Computed values

rev-vdW-DF2 run on α-cristobalite SiO2(101) with 4.9 single silanols per nm², band of the bend of OH bonded to Hf and Si (one mode per cell) at the reacting site after the step O-H* + HfI4 → O-HfI3* + HI, 1.6 nm² cell (remark: such values missed their lab check in r2SCAN+rVV10; the product may have lower forms) finished: harmonic vibrational frequency = 1137 cm-1